Computed values

Within HSE06 hybrid DFT, LaCoSiP [P4/nmm] is found to have a net magnetization of 0.15 μ_B/atom.